{"formula": "akimotoite (magnesium metasilicate)", "sg": "R-3", "case": "-3% uniaxial strain along [1-100]", "xc": "r2SCAN", "conduction-band effective mass [mₑ]": 0.41}
{"formula": "zirconium titanate (ZrTiO₄)", "sg": "Pmmm", "xc": "r2SCAN", "atomic volume [A^3/atom]": 11.7}
{"formula": "Ga₂Al₂N₃P", "sg": "R3m", "xc": "PET-MAD-S 1.6 (machine-learned potential)", "atomic volume [A^3/atom]": 12.7}
{"formula": "LiLa₂FeO₆", "sg": "R-3", "case": "-0.75% uniaxial strain along [0001]", "xc": "HISS", "remark": "not the ground state", "harmonic average of the effective mass of holes over crystal directions [mₑ]": 1.405, "maximum site-projected spin moment [μB]": 2.814}
{"formula": "strontium hexafluorogermanate (SrGeF₆)", "sg": "Fm-3m", "xc": "HSE06", "bulk modulus [GPa]": 53}
{"formula": "Cu₂AlGaSe₄", "sg": "I-4", "experiment": "CuAl0.5Ga0.5Se2 (alloy): band gap = 2.21 eV (single crystal, 10 K, from A exciton series, wavelength-modulated reflectivity)", "xc": "r2SCAN0", "theoretical VBM–CBM gap [eV]": 2.68}
{"formula": "Mg₂AgGaSeO₃", "sg": "Cm", "xc": "SevenNet-0 (machine-learned potential)", "remark": "without LO-TO splitting", "highest optical phonon frequency at Γ [1/cm]": 574}
{"formula": "dimanganese nitride (Mn₂N)", "sg": "Pnnm", "case": "-1% biaxial strain in the (001) plane", "xc": "r2SCAN", "magnetic moment [μB/atom]": 1.66}